First-principles data

- In2SeS, Sb substituting for Se in a sheet, 1 in 8: hybrid DFT (HSE06) computed widest gap near the Fermi level 1.474 eV, computed gap between filled and empty levels 0.792 eV, net spin moment of the cell 1 μB, largest spin moment on one atom 0.262 μB
- CrAlB3 [Cm], (010) surface, 8.8 Å film: PET-OMat-S (machine-learned potential) surface energy 2.34 J/m²
- Ni1 O1 [R-3m]: TPSS largest spin moment on one atom 1.409 μB; vs lab value: ordered moment 1.8 μB (NaCl type, rhombohedrally distorted, for Ni)
- YInAl4N6 [Cm]: DFT (r2SCAN) volume 12.1 Å³ per atom
- Ba4 Cl4 F3 H1 [I-42m]: DFT (PBE) density 4.305 g/cm³, mean distance to the nearest neighbour 2.869 Å, lattice constant a 6.281 Å, lattice constant c 14.64 Å, mean distance from F to its 4 nearest neighbours 2.680 Å, mean distance from H to its 4 nearest neighbours 2.684 Å
- rhombohedral BN, 2D slab, 1 ML: DFT (PBEsol) electron affinity 1.28 eV; vs lab value: BN (cubic, F-43m): electron affinity -0.3 eV
- Cl5 K1 Na4 [C2/m], Cd substitutional on Na (site 1 of 2), on 1 of 12 sublattice sites: DFT (r2SCAN) substitution energy 3.48 eV
- GaAl4Sb5 [R3m], neutral Ga interstitial, 40-atom cell, from the pure elements: DFT (LDA) (remark: doubtful: it includes the strain energy of another functional's geometry) formation energy 1.40 eV
- MoReS4 [Pm], sheet, 1 layer: r²SCAN+rVV10 (remark: doubtful: it includes the strain energy of another functional's geometry) formation energy -0.66 eV per atom
- LaY [R3m], (11-20) surface, 3.7 Å film: DFT (PBE) density of states within about 0.2 eV of the Fermi level 2.714 states/eV per atom
- PdSi [P213], (001) surface, 4.9 Å film: DFT (PBEsol) (remark: doubtful) density of states within about 0.2 eV of the Fermi level 0.249 states/eV per atom
- Ge3 Sn1 [C2/m], (110) slab, 4.0 Å thick hydrogen-passivated film: DFT (PBEsol) surface energy relative to the bulk and H2 molecules 0.392 J/m²